Simulation summary

CGeSi2 (P6_3mc), neutral V_Si (3-fold site), 32-atom simulation cell, with respect to the elemental phases by DFT-PBEsol (remark: doubtful) → ΔE_f -0.72 eV
ordered Sn0.5Ge0.5 (P3m1), Pb_Ge (site 1 of 3), substituted fraction x = 1/12 by DFT-PBE → density of states within about 0.4 eV of the Fermi energy 0.154 states/eV per atom
C2Nb2TaW (P3m1), neutral V_C (next to 3 Nb and 3 W), 24 atoms per supercell by DFT-PBE → average nearest-neighbor outward relaxation at the defect site 0.006 angstrom, largest displacement magnitude among host-lattice atoms 0.041 angstrom
AsNbP, thin (100)-oriented layer, thickness: approx. 8 Å, indexing: ordered cell by optB86b-vdW → work function Φ 3.92 eV
CdInNi2Zr (Cmmm) by DFT (LDA) → ΔH_f -0.22 eV/atom
MgS3Zn2(010) surface (Cc), d_slab = 17.2 Å by DFT (LDA) → E_surf 0.69 J/m²
Ni2Ag3, (100) film, about 8 Å thick, with Cu for the outermost Ag by DFT-PBEsol → magnetic moment 0.04 μ_B/atom
CoFe4(001) surface (I4/mmm), d_slab = 14.3 Å by SevenNet-l3i5 (machine-learned potential) → E_surf 2.63 J/m²
2H-MoS2 (P63/mmc), neutral S interstitial, under +0.75% of biaxial strain in the (0001) plane, 24-atom cell by DFT (LDA) → calculated occupied-unoccupied gap 0.167 eV
InGaSeTe (P-6m2), P substituting for Te, 1 in 8 by PET-OMat-S (machine-learned potential) (remark: doubtful: it includes the strain energy of another functional's geometry) → substitution energy 0.87 eV
In (Im-3m) by DFT (LDA) → density of states within about 0.2 eV of the Fermi energy 0.481 states/eV per atom, average band velocity magnitude at E_F 14.27 10⁵ m/s
ordered ZnSe0.5Te0.5(11-20) surface (R3m), d_slab = 8.4 Å by Stillinger-Weber (force field) → E_surf 0.78 J/m²